Simulation summary

We ran HSEsol on arsenic substituting for antimony in Ga4Sb2SeSn (I-42m) (1/10 substitution) and found that its calculated maximum bandgap in the neighbourhood of the Fermi energy is 0.852 eV and its calculated energy gap between occupied and unoccupied states is 0.852 eV.
We ran HSE06+D3(BJ) on neutral interstitial zirconium in Hf4S2Se8Zr (P3m1) (45-atom supercell) (remark: doubtful: the moment doesn't fit the electron count, so bands are partly filled on this k-mesh) and found that its calculated energy gap between occupied and unoccupied states is 0.000 eV, its total spin moment m_s of the cell is 1 Bohr magnetons and its highest spin magnetic moment among all atomic sites is 0.177 Bohr magnetons.
We ran HSE on AlIrLiNb (F-43m) and found that its calculated band gap is 0.64 eV.
When a nanosheet of Mo2S3Te3W (Cm) (thickness of 2 layers) is calculated with rVV10 (remark: doubtful), the work function is 5.87 eV.
When a (001)-oriented HgKSe surface (C2/m) (21.7 Å thick film) is calculated with LDA (remark: doubtful: it includes the strain energy of another functional's geometry), the γ_surf is 0.20 J/m^2.
When a neutral germanium vacancy defect (site 9 of 14) in Ge14SiSn (R3m) (48-atom supercell) is calculated with rev-vdW-DF2, the highest spin magnetic moment among all atomic sites is 0.000 Bohr magnetons.
When a (11-20)-oriented H2HfTe surface (R3m) (8.9 Å thick film) is calculated with SevenNet-l3i5 (machine-learned potential), the γ_surf is 0.42 J/m^2.
When a (110)-oriented Hf2MoRu surface (P4/mmm) (4.6 Å thick film) is calculated with mBEEF (remark: doubtful: it includes the strain energy of another functional's geometry), the γ_surf is 2.12 J/m^2.
When the (100) surface of MgMo2Si2 (P4/mbm) (13.2 Å film) is calculated with rev-vdW-DF2 (remark: doubtful: it includes the strain energy of another functional's geometry), the γ_surf is 2.45 J/m^2.
We ran r²SCAN on the (11-20) surface of K4ZnSb2 (R-3m) (5.9 Å film) and found that its E_vac − E_VBM is 2.33 eV.
We ran EAM (force field) on Co2Pt4CuAl (Cm) and found that its volume per atom is 13.5 Å³/atom.
When Sb substituting for Sn in SnGe4 (C2/m) (1 in 6) is calculated with GGA-PBEsol, the DOS within ~0.4 eV of E_F is 0.221 states/eV per atom.
We ran BEEF-vdW on a (110)-oriented NiPt3W surface (C2/c) (8.4 Å thick film) (remark: doubtful: it includes the strain energy of another functional's geometry) and found that its γ_surf is 2.09 J/m^2.
We ran r²SCAN on lutetium substituting for yttrium (7-fold site) in Ir2PdY4 (R-3m) (1/16 substitution) and found that its DOS within ~0.4 eV of E_F is 0.480 states/eV per atom.
When a neutral manganese-on-iridium antisite defect (13-fold site) in Ir6MnTi5 (Immm) (24-atom host supercell, chemical potentials taken from the elemental phases) is calculated with GGA-PBEsol, the E_f is 1.19 eV.
We ran LAK on a neutral selenium vacancy defect (next to 3 Hf) in a sheet of Hf2Se6Zr (27-atom supercell) (remark: doubtful) and found that its work function is 4.68 eV.